Calculated properties

sinoite (N2OSi2), F on the O site (F_O), net spin 1 μB at charge 0 and 0 μB at charge -1, in a metastable form at charge -1 by DD-r²SCAN (remark: one charge is never the lowest (negative U)) => acceptor ionization energy (−1/0) 5.60 eV, (−1/0) level's depth below the conduction band minimum 2.44 eV
Al2SiO5 on (0001) GaN, Ga atom (bonded to 3 N at 1.91 to 1.93 Å and 1 S at 2.23 Å; bonded to the added S; 1.7 Å into the GaN from the interface at the N face (000-1) of GaN) at an N dangling bond (backed by three Ga) with S in place of the N (charge +1; spin moment 1 μB; 0.6 Å into the GaN from the interface at the N face (000-1) of GaN) in a stack by HSE06 ΔSCF (remark: atoms' shifts narrowly missed their lab check; one small model of the interface; the mean of any spin-split line; its carriers may lie in a trap of the stack's own) => Ga 2p XPS peak shift towards higher binding energy from the mean peak position inside defect-free GaN 0.43 eV
amorphous In2O3 (a-In2O3), In atom (neighbours O at 2.11, 2.11, 2.12, 2.18 and 2.19 Å; nearest metal In at 3.24 Å; 2.35 Å from the defect) at an O vacancy (charge +2; the missing O was bonded to 3 In; nearest metals In at 2.2 Å, In at 2.3 Å, In at 2.4 Å, In at 3.1 Å and In at 3.2 Å) by LAK on r²SCAN geometries (remark: such values missed their lab check, which had only other elements; a learned potential made the glass) => ¹¹⁵In NQCC (C_Q) 209 MHz, asymmetry parameter of the nuclear quadrupole interaction 0.59
amorphous In-Zn oxide (In:Zn = 1:3), O atom (bonded to 4 Zn; 2.79 Å from the defect) at interstitial H (charge -1; as H on metal; nearest metals Zn at 1.6 Å, Zn at 1.7 Å, Zn at 2.0 Å, Zn at 2.6 Å and Zn at 3.4 Å) by LAK on r²SCAN geometries (remark: such values missed their lab check; a learned potential made the glass; usually not the lowest form at this charge) => ¹⁷O quadrupolar coupling constant C_Q 2.31 MHz
CHN(CH)CHCHN on the mixed cobalt/silicon-terminated CoSi2 (110) surface by rev-vdW-DF2 (remark: this method missed its lab check) => formation energy relative to CH4(g), NH3(g) and H2(g) 5.37 eV
oxygen interstitial close to the amorphous HfO2/amorphous InGaZn4O7 interface, 5.1 Å into the amorphous InGaZn4O7 from interface 2, bonded to 2 Ga + 2 Zn at charge 0, bonded to 2 Ga + 2 Zn at charge -2, Fermi level at the VBM of amorphous InGaZn4O7, against O2 molecules by r2SCAN (remark: one site in one model; the defect moves or rebonds away from this site; not checked against measurements) => formation energy, charge state 0 0.65 eV, formation energy, charge state -1 1.51 eV, formation energy, charge state -2 2.11 eV
on-surface decomposition of Al(N(CH3)2)3F* to Al(N(CH3)2)3* and F* on D0₂₃ ZrAl3(110) with Al termination by r²SCAN+rVV10//rev-vdW-DF2 (remark: this method puts whole depositions too far uphill) => ΔE_rxn (species adsorbed separately) -0.20 eV
Si(110) with a single fluorine atom chemisorbed on each first-layer silicon atom, etch step (*Si)(*SiF)SiF2 + H2O(g) → (*Si)SiF2(OH) + *SiHF (H2O breaking the Si-Si chain bond; once the site has reacted with 1 F2), 1.25 nm² cell by HSE06-D3(BJ)//r²SCAN+rVV10 with a ωB97M-V cluster correction (remark: r2SCAN+rVV10 missed its lab check on barriers) => activation energy from the adsorbed state 1.77 eV, barrier height relative to the separated reactants 1.30 eV, reverse activation energy 2.22 eV
NiSi2 in Fm-3m, Co diffusion via vacancies, on Ni's site, paired with a vacancy of Ni by PBEsol on r²SCAN geometries (remark: the same calculation in r2SCAN missed its lab check; an upper bound) => Q at fixed vacancy concentration 3.80 eV
sixth intermediate in the aqueous oxidation of the Si-Si bond of SiF3-SiF3 (a cluster model of silicon) by H2O2, 3 further explicit waters, etchant at 1 mol/L, multistep oxidation; at this point: adduct by ωB97M-V/SMD//B3LYP-D4 => WBI(Si–Si_leaving) 0.71, intrinsic atomic orbital (IAO) charge on the Si center 1.69 e, intrinsic atomic orbital (IAO) charge of the departing silicon 1.51 e, new-bond Si–O Wiberg index 0.65
HCOOH* dissociation to COOH* and H* on the Ru(0001) surface at a Cp precoverage of 1.9 nm⁻², 1.59 nm² cell by optB88-vdW//rev-vdW-DF2 (remark: the same calculation in rev-vdW-DF2 missed its lab check on clean surfaces' barriers; the clean surface's cell may differ in width) => transition-state destabilisation relative to the clean surface, both energies referenced to the gas (positive = less stable) 0.03 eV
zinc-blende InP in F-43m, In antisite on the P site (In_P), charge +1, spin 3/2, about Td symmetry, nucleus: In with 3 P at 2.54 Å and 1 In at 2.84 Å, 2.84 Å from the atom with the most spin, mean of 4 alike by HSE06 (remark: the isotropic part lacks core polarization) => ¹¹⁵In HFC tensor principal value closest to zero 72.2 MHz, intermediate-magnitude principal value of the ¹¹⁵In hyperfine tensor 72.2 MHz, A(¹¹⁵In) principal value (largest in magnitude) 176 MHz